Crystal  Case  Theory  Remark  Result
the reaction CH3CH(CH3)CH3* → CH3C(CH3)CH3* + H* on Hf/N-terminated HfN(100)  -  r2SCAN+rVV10//rev-vdW-DF2  not checked against measurements; the program warned about an electronic state  reaction energy (each species adsorbed separately) -0.42 eV
c-BAs  H in an interstitial position (H<sub>i</sub>), most stable configuration of each charge state  HSE06  not checked against measurements  lowest principal value of the elastic dipole (positive if it expands the crystal) (charge 0) 3.1 eV; middle principal value of the elastic dipole (positive if it expands the crystal) (charge 0) 3.1 eV; highest principal value of the elastic dipole (positive if it expands the crystal) (charge 0) 17.5 eV